We ran CCSD(T)//ωB97X-D3(BJ) on the gas-phase ion-pair formation e⁻ + Ti(NH2)(NMe2) → Ti(NMe2)⁺ + NH2⁻ + e⁻ (remark: not checked against measurements; a structure keeps a stray imaginary mode) and found that its thermochemical threshold energy at 0 K is 9.44 eV.

When the gas-phase dissociative ionization e⁻ + SnCl4(NCMe) → SnCl4 + MeCN⁺ + 2 e⁻ (NCMe: acetonitrile) is calculated with ωB97M-V//ωB97X-D3(BJ) (remark: not checked against measurements), the thermochemical threshold energy at 0 K is 12.16 eV.

We ran ωB97M-V//ωB97X-D3(BJ) on the gas-phase dissociative electron attachment e⁻ + Si2H5(NiPr2) → SiH2(NiPr2) + SiH3⁻ (parent molecule: (diisopropylamino)disilane) (remark: not checked against measurements) and found that its thermochemical threshold energy at 0 K is 1.73 eV.

We ran r2SCAN-D4//ωB97X-D3(BJ) on the gas-phase ion-pair formation e⁻ + HfMe(OMe) → HfMe⁺ + OCH3⁻ + e⁻ (remark: not checked against measurements) and found that its thermochemical threshold energy at 0 K is 9.78 eV.